r2SCAN+D3(BJ) run on LaAg₃AuIn [#160] (remark: doubtful: it includes the strain energy of another functional's geometry) finished: heat of formation = -0.37 eV atom⁻¹
r2SCAN run on BaAg2HfSe4 [I222] finished: heat of formation = -1.19 eV atom⁻¹